Computed values

At the r2SCAN+rVV10 level, Tl8Po3 (C2/m, No. 12) shows a N(EF) with SOC of 0.35 per eV per atom.
At the r²SCAN level, Pr(HCO2)3 (R3m) shows an average Bader volume of Pr of 16.8 Å^3, an average Bader volume of H of 4.7 Å^3, an average Bader volume of C of 5.9 Å^3 and an average Bader volume of O of 14.3 Å^3.
At the r²SCAN level, Cu3Ti(PO4)4 (Pm, No. 6) shows a hydrostatic pressure coefficient of the energy gap of 37.8 meV/GPa, a calculated volume deformation potential of the band gap aV of -1.41 eV, a calculated V(∂Eg^dir/∂V) of 0.89 eV and a bulk modulus −V(∂P/∂V) of 37.2 GPa.
At the r²SCAN level, BiMnPa2O8 (I-4, No. 82) shows a magnitude of e²qQ/h at the Mn site of 41.6 MHz and a Mn NQR frequency ν_NQR (highest line) of 12.5 MHz.
According to r2SCAN+rVV10, In2TeSe2 (I41md) has a density of states effective mass for electrons of 0.20 m_e, a 300 K effective density of conduction-band states NC of 2.2e+18 cm^-3, an energy separation to the next conduction band of 0.47 eV, a hole mass of 2.0 m_e, a m*_DOS,h of 2.8 m_e and a VB effective density of states at 300 K of 1.2e+20 cm^-3.
According to r²SCAN, Rb4CuZn3F12 (I4/mmm, No. 139) has an energy offset ΔE to the next same-spin valence band of 0.57 eV.
According to r2SCAN+U, MnSnO3 (R3c, No. 161) has an O 2p PDOS per atom integrated over occupied states of 5.1 and an occupied O 2p band center relative to the valence band maximum of -3.48 eV.
According to r2SCAN+U+rVV10, KFeAuI5 (C2/c, No. 15) has an I 5p PDOS per atom integrated over occupied states of 5.4 and an occupied I 5p band center relative to the valence band maximum of -1.67 eV.
At the r²SCAN level, Hf8Co3Pd (C222) shows an intraband plasma frequency of 2.01 eV, an RMS Fermi velocity of 2.22 ×10⁵ m/s, a ρλ of 29.6 ×10⁻¹⁶ Ω m², a lowest Drude plasma frequency of 1.85 eV, a largest intraband plasma frequency of 2.11 eV and a product of bulk resistivity and mean free path (ρ0λ) along the optimal axis of 27.1 ×10⁻¹⁶ Ω m².
According to r²SCAN, La3Ag2Zn2 (Immm, No. 71) has a La-5d N(EF) per eV per La atom of 1.21, a La-4f N(EF) per eV per La atom of 0.13, an Ag-4d N(EF) per eV per Ag atom of 0.054 and a Zn-3d N(EF) per eV per Zn atom of 0.010.
At the HSE06 level, Sr2BiI (R-3m, No. 166) shows a calculated bandgap energy of 1.56 eV.
At the r²SCAN level, CaAu (Pnma, No. 62) shows a Ca-3d N(EF) per eV per Ca atom of 0.42 and an Au-5d N(EF) per eV per Au atom of 0.035.